Crystal; System; Method; Remark; Quadrupole coupling constant C_Q of ¹¹⁵In [MHz]
InGaZnO4 with an amorphous structure; In atom (bonded to 6 O at 2.09 to 2.27 Å), non-defective cell, melt-quench realization 4; r²SCAN with semicore states; "such values missed their lab check, which had only other elements; a learned potential made the glass"; -131